Compound & Space group & Case & Functional & Result \\
\hline
monoclinic AgMgO7P2 & No. 5 & - & DFT (r2SCAN) & avg. spin mag. moment per Ag (own + induced) 1 μB \\
monoclinic Cl8H2MnTl & No. 12 & - & r2SCAN+U+rVV10 & enthalpy of formation -0.86 eV/atom \\
orthorhombic C4H3BF2LiNO4 & No. 62 & - & hybrid DFT (HSE06) & calculated min. direct gap 5.77 eV; calculated band gap in the presence of spin-orbit coupling 5.69 eV \\
monoclinic CaCuNi & No. 8 & - & DFT (r2SCAN) & enthalpy of formation -0.08 eV/atom \\
tetragonal AgCaGeNi & No. 129 & - & DFT (r2SCAN) & Ca 3d projected DOS at the Fermi level (states/eV per Ca atom) 0.49; Ni 3d projected DOS at the Fermi level (states/eV per Ni atom) 0.78; Ag 4d projected DOS at the Fermi level (states/eV per Ag atom) 0.034; Ge 4s projected DOS at the Fermi level (states/eV per Ge atom) 0.048; Ge 4p projected DOS at the Fermi level (states/eV per Ge atom) 0.62 \\
orthorhombic In2PtSc & No. 63 & - & DFT (r2SCAN) & mean atomic volume 20.6 Å^3/atom \\
BaGaSn & P63/mmc & - & DFT (r2SCAN) & number of electrons in occupied 5p states per Ba atom 6.0; normalized first moment of the occupied Ba 5p projected density of states about EF -13.90 eV; number of electrons in occupied 4s states per Ga atom 1.3; normalized first moment of the occupied Ga 4s projected density of states about EF -6.37 eV; number of electrons in occupied 4p states per Ga atom 2.5; normalized first moment of the occupied Ga 4p projected density of states about EF -2.64 eV \\
Na4U3NpN8 & R-3m & 237Np Mössbauer spectrum & DFT (r2SCAN) & Np Mössbauer isomer shift with respect to NpAl2 -9 mm/s \\